First-principles data

formula; symmetry; functional; average volume per atom [A^3/atom]
Na₂BiScTe₄; P2/m; r2SCAN+rVV10; 30.5
Mn₂FeRh₄Sb; Pmmn; DFT-r2SCAN; 14.6